Calculated properties

A vacancy of O next to a vacancy of O in monoclinic ZrO2 (P21/c) (charge +1, spin 1/2, on the O site with 4 Zr at a mean 2.21 Å and the O site with 3 Zr at a mean 2.09 Å, about C1 symmetry, nucleus: Zr with 6 O at 2.03 to 2.26 Å, with the most spin) was studied in DD-PBE0 on HSE06 geometries (remark: hardly checked against measurements for such a metal; the orbital term is left out, and may be large; the isotropic part lacks core polarization), where its b(⁹¹Zr) (axial hf coupling, A∥ = a + 2b) equals -12.9 MHz.